DFT results

a parallel bilayer of H-WTe2 on GaS in AbbA AbA stacking (site letters run upward, cations lowercase and anions uppercase, layers constrained to equal in-plane lattice constants) was studied in r²SCAN+rVV10 (remark: not checked against measurements), where its energy relative to AbbA BcB stacking equals 61.11 meV per unit cell, its van der Waals gap (distance between facing atomic planes) equals 4.038 Å and its potential step ΔV (upper minus lower vacuum) equals -13.5 mV.